compound; symmetry; theory; result
C14H19IN2; P-1; r2SCAN+rVV10; "average partial charge on carbon by Bader partitioning 0.16 e; average partial charge on hydrogen by Bader partitioning 0.06 e; average partial charge on nitrogen by Bader partitioning -1.32 e; average partial charge on iodine by Bader partitioning -0.73 e"
V2Te3; C2/m; r2SCAN+rVV10; "average partial charge on vanadium by Bader partitioning 1.00 e; average partial charge on tellurium by Bader partitioning -0.67 e"
Na3La2YS6; C2/m; r2SCAN; "average partial charge on sodium by Bader partitioning 0.87 e; average partial charge on lanthanum by Bader partitioning 1.91 e; average partial charge on yttrium by Bader partitioning 2.04 e; average partial charge on sulfur by Bader partitioning -1.41 e"
AlGeTe3; Cmc21; r2SCAN+rVV10; "average partial charge on aluminum by Bader partitioning 1.96 e; average partial charge on germanium by Bader partitioning 0.48 e; average partial charge on tellurium by Bader partitioning -0.81 e"
Sr2BiScO6; P21/c; r2SCAN; "average partial charge on strontium by Bader partitioning 1.63 e; average partial charge on bismuth by Bader partitioning 2.60 e; average partial charge on scandium by Bader partitioning 2.10 e; average partial charge on oxygen by Bader partitioning -1.33 e"
Sc2ZrRu3Si3; Amm2; r2SCAN; "average partial charge on scandium by Bader partitioning 1.57 e; average partial charge on zirconium by Bader partitioning 1.63 e; average partial charge on ruthenium by Bader partitioning -0.97 e; average partial charge on silicon by Bader partitioning -0.62 e"
CsErZnSe3; Cmcm; r2SCAN+rVV10; "average partial charge on cesium by Bader partitioning 0.81 e; average partial charge on erbium by Bader partitioning 1.90 e; average partial charge on zinc by Bader partitioning 0.73 e; average partial charge on selenium by Bader partitioning -1.15 e"
Ba3In4Sn4; Immm; r2SCAN; "average partial charge on barium by Bader partitioning 1.23 e; average partial charge on indium by Bader partitioning -0.13 e; average partial charge on tin by Bader partitioning -0.80 e"
Ca3In2P4; Pnnm; r2SCAN; "average partial charge on calcium by Bader partitioning 1.46 e; average partial charge on indium by Bader partitioning 0.83 e; average partial charge on phosphorus by Bader partitioning -1.51 e"
TlCuO; I-4m2; r2SCAN; "average partial charge on thallium by Bader partitioning 0.61 e; average partial charge on copper by Bader partitioning 0.54 e; average partial charge on oxygen by Bader partitioning -1.15 e"
LaNiCuAl5; Imm2; r2SCAN; "average partial charge on lanthanum by Bader partitioning 1.43 e; average partial charge on nickel by Bader partitioning -3.57 e; average partial charge on copper by Bader partitioning -2.92 e; average partial charge on aluminum by Bader partitioning 1.01 e"
K3In2As3; Cmce; r2SCAN+rVV10; "average partial charge on potassium by Bader partitioning 0.77 e; average partial charge on indium by Bader partitioning 0.66 e; average partial charge on arsenic by Bader partitioning -1.21 e"
Ba4PdO6; R-3c; r2SCAN; "average partial charge on barium by Bader partitioning 1.53 e; average partial charge on palladium by Bader partitioning 1.31 e; average partial charge on oxygen by Bader partitioning -1.23 e"
Ca3Rh2Bi3; Cmcm; r2SCAN+rVV10; "average partial charge on calcium by Bader partitioning 1.38 e; average partial charge on rhodium by Bader partitioning -1.07 e; average partial charge on bismuth by Bader partitioning -0.66 e"
Mg10Zn3Ga3; P-62m; r2SCAN; "average partial charge on magnesium by Bader partitioning 1.45 e; average partial charge on zinc by Bader partitioning -2.27 e; average partial charge on gallium by Bader partitioning -2.56 e"
U2RhIn8; P4/mmm; r2SCAN; "average partial charge on uranium by Bader partitioning 1.16 e; average partial charge on rhodium by Bader partitioning -0.98 e; average partial charge on indium by Bader partitioning -0.17 e"
Ag8Zn3Ga2; C2/m; r2SCAN; "average partial charge on silver by Bader partitioning -0.14 e; average partial charge on zinc by Bader partitioning 0.24 e; average partial charge on gallium by Bader partitioning 0.20 e"
Sb2Te2S; Pnma; r2SCAN+rVV10; "average partial charge on antimony by Bader partitioning 0.80 e; average partial charge on tellurium by Bader partitioning -0.38 e; average partial charge on sulfur by Bader partitioning -0.85 e"
WMoSe3S; P3m1; r2SCAN+rVV10; "average partial charge on tungsten by Bader partitioning 1.16 e; average partial charge on molybdenum by Bader partitioning 1.20 e; average partial charge on selenium by Bader partitioning -0.56 e; average partial charge on sulfur by Bader partitioning -0.68 e"
Ag3Au4Ga4; P-1; r2SCAN; "average partial charge on silver by Bader partitioning 0.16 e; average partial charge on gold by Bader partitioning -0.56 e; average partial charge on gallium by Bader partitioning 0.44 e"
Ca3Pd2Zn; Pnma; r2SCAN; "average partial charge on calcium by Bader partitioning 1.32 e; average partial charge on palladium by Bader partitioning -1.78 e; average partial charge on zinc by Bader partitioning -0.40 e"
Ca3Au4Zn2In2; P-3m1; r2SCAN; "average partial charge on calcium by Bader partitioning 1.43 e; average partial charge on gold by Bader partitioning -1.27 e; average partial charge on zinc by Bader partitioning -0.01 e; average partial charge on indium by Bader partitioning 0.41 e"
ScAu5; C2/m; r2SCAN; "average partial charge on scandium by Bader partitioning 1.74 e; average partial charge on gold by Bader partitioning -0.35 e"
TaNbVRu; P4mm; r2SCAN; "average partial charge on tantalum by Bader partitioning 0.45 e; average partial charge on niobium by Bader partitioning 0.52 e; average partial charge on vanadium by Bader partitioning 0.30 e; average partial charge on ruthenium by Bader partitioning -1.27 e"
CaMg30TiO32; P4/mmm; r2SCAN+U; "average partial charge on calcium by Bader partitioning 1.47 e; average partial charge on magnesium by Bader partitioning 1.74 e; average partial charge on titanium by Bader partitioning 1.50 e; average partial charge on oxygen by Bader partitioning -1.73 e"
LaV3O9; C2221; r2SCAN; "average partial charge on lanthanum by Bader partitioning 2.32 e; average partial charge on vanadium by Bader partitioning 2.29 e; average partial charge on oxygen by Bader partitioning -1.02 e"
NaCaSiO3(OH); P21; r2SCAN; "average partial charge on sodium by Bader partitioning 0.88 e; average partial charge on calcium by Bader partitioning 1.63 e; average partial charge on hydrogen by Bader partitioning 0.63 e; average partial charge on silicon by Bader partitioning 3.30 e; average partial charge on oxygen by Bader partitioning -1.61 e"
Sr4AgIn3; P4/mmm; r2SCAN; "average partial charge on strontium by Bader partitioning 1.28 e; average partial charge on silver by Bader partitioning -1.27 e; average partial charge on indium by Bader partitioning -1.28 e"
Rb2NaGaAs2; Ibam; r2SCAN+rVV10; "average partial charge on rubidium by Bader partitioning 0.72 e; average partial charge on sodium by Bader partitioning 0.79 e; average partial charge on gallium by Bader partitioning 0.61 e; average partial charge on arsenic by Bader partitioning -1.42 e"
Tl3CdPu2S6; C2/m; r2SCAN+rVV10; "average partial charge on thallium by Bader partitioning 0.60 e; average partial charge on cadmium by Bader partitioning 1.01 e; average partial charge on plutonium by Bader partitioning 1.90 e; average partial charge on sulfur by Bader partitioning -1.10 e"
CaMgCdCl6; P-31c; r2SCAN+rVV10; "average partial charge on calcium by Bader partitioning 1.62 e; average partial charge on magnesium by Bader partitioning 1.74 e; average partial charge on cadmium by Bader partitioning 1.24 e; average partial charge on chlorine by Bader partitioning -0.77 e"
CsPbGaSe3; Cmcm; r2SCAN+rVV10; "average partial charge on cesium by Bader partitioning 0.81 e; average partial charge on lead by Bader partitioning 0.97 e; average partial charge on gallium by Bader partitioning 1.01 e; average partial charge on selenium by Bader partitioning -0.93 e"